Calculated properties

When CsCl-type YCu is calculated with DFT-PBEsol, the unit cell dimension a is 3.424 angstrom, the mass per unit volume is 6.309 g/cm³ and the mean nearest-neighbour (NN) spacing is 2.965 angstrom. Experiment gives YCu (Pm-3m) a = 3.476 Å (CsCl type, 298 K).

When NbPt3S6Se2 (P2/m) is calculated with PBE+D3(BJ), the unit cell dimension a is 5.163 angstrom, the b is 3.567 angstrom, the lattice constant c is 12.20 angstrom, the mass per unit volume is 7.605 g/cm³, the mean nearest-neighbour (NN) spacing is 2.432 angstrom and the angle β between the conventional lattice vectors a and c is 90.29 degrees.

When CoNi2Si6 (I4/mmm) (+1% biaxial strain in the (110) plane) is calculated with DFT-PBE, the unit cell dimension a is 3.822 angstrom, the lattice constant c is 16.30 angstrom, the mass per unit volume is 4.811 g/cm³, the mean nearest-neighbour (NN) spacing is 2.331 angstrom, the minimum first-shell distance around Ni is 2.337 angstrom and the longest center-to-vertex distance in the Ni coordination polyhedron is 2.372 angstrom.

When HfWC2 (R-3m) ((11-20) in-plane biaxial strain of +1.2%) is calculated with DFT (r2SCAN), the unit cell dimension a is 3.189 angstrom, the lattice constant c is 15.74 angstrom, the mass per unit volume is 14.02 g/cm³, the mean nearest-neighbour (NN) spacing is 2.228 angstrom, the minimum first-shell distance around W is 2.210 angstrom and the longest center-to-vertex distance in the W coordination polyhedron is 2.233 angstrom.